Simulation summary

crystal & space group & case & method & remark & result & experiment \\
\hline
HgSnBi2 & Fm-3m & under 3 GPa & r2SCAN & doubtful & N(E) within ~0.2 eV of EF 0.621 states/eV per atom; mean carrier speed at the Fermi energy 8.875 10⁵ m/s & - \\
Al3Ga2P2As3 & Cm & - & PBEsol & - & calculated density 3.865 g cm⁻³; mean distance to the closest neighbouring atom 2.392 Å; length of lattice vector a 13.10 Å; b-axis length 3.954 Å; unit-cell edge length c 9.671 Å; conventional unit cell angle β 119.6 ° & - \\
K2NiH4 & I4/mmm & - & HSE06 & - & calculated direct gap Eg,dir 3.149 eV & - \\
TiTaO4 & P21212 & - & PBEsol & - & volume per atom 11 Å³/atom & - \\
MgTl2HfTe4 & P42/mcm & - & PBEsol & - & N(E) within ~0.4 eV of EF 0.272 states/eV per atom; ΔE vs. I-42m order 69.91 meV per atom & - \\
TaWAl10 & P312 & - & PET-OMat-S (machine-learned potential) & - & bulk modulus B0 112 GPa & - \\
bismuth tungsten oxide & Aea2 & -4.5% biaxial strain parallel to (001), zero out-of-plane strain & r2SCAN & doubtful & harmonic mean of the directional hole effective masses 1.779 mₑ & - \\
LuHI2 & P63/mmc & +1.6% uniaxial strain along [11-20] & ωB97X & - & calculated Eg 8.1 eV & - \\
CuCoP2O7 & C2 & under 4 GPa & r2SCAN0 & - & maximum atom-resolved spin moment 2.773 Bohr magnetons & - \\
RbFeGaF6 & P312 & shear strain of +1.2% between the [0001] and [1-100] directions & PBEsol & doubtful: the cells may differ in a second way, such as a distortion that only some of them made, so their differences needn't come from the stated change & strain-induced change in total energy 0.067 meV per atom & - \\
Sr2IrPt3In4 & P-4m2 & - & PET-OMAD-S (machine-learned potential) & - & heat of formation -0.5 eV/atom & - \\
Rh2Pt3Cu2 & R3m & under 4 GPa & r2SCAN & - & volumetric strain -1.606 % & - \\
In3GaAl4SbAs7 & Pm & +3.6% biaxial strain parallel to (100), zero out-of-plane strain & r2SCAN & - & strain-induced change in total energy 28.66 meV per atom; average of the two in-plane principal stresses (tension taken as positive) 4.629 GPa & - \\
VTa3B4 & Pmm2 & - & PBEsol & - & heat of formation -0.8 eV/atom & - \\
Sc2FeC2 & C2/m & - & PBEsol & - & calculated Eg 0.0 eV & - \\
C5H3ClN2O2 & P1 & under 2 GPa & MGGAC & - & calculated direct gap Eg,dir 3.088 eV & - \\
tetragonal zircon bismuth vanadium tetraoxide & - & (001)-plane biaxial strain: -1.2% & PBE0 & - & calculated direct gap Eg,dir 4.323 eV & - \\
Mn2Mg5Ga & Pbam & - & MS0 & - & calculated Eg 0.0 eV & - \\
YGaSnSi & P4/mmm & - & r2SCAN & - & N(E) within ~0.2 eV of EF 0.370 states/eV per atom & - \\
rock-salt ScN & Fm-3m & +1.5% biaxial strain in the (110) plane, other dimensions held & HSE06 & - & calculated Eg 0.9 eV & unstrained ScN (Fm-3m): band gap = 0.9 eV \\
CoNiSn & F-43m & - & PBEsol & not the ground state & heat of formation 0.1 eV/atom & - \\
Co3PtNi2 & P2/m & +1.5% strain applied along the [010] axis & EAM (force field) & - & volume per atom 12 Å³/atom & - \\
CsRbBr2F4 & R-3m & - & LDA & doubtful: it relaxed to a cell whose proportions differ from the given one's by over 8% & average electron effective mass 1.36 mₑ & - \\
Ti2MnFeCu2Al2 & P-4m2 & - & PBEsol & - & volume per atom 13 Å³/atom & - \\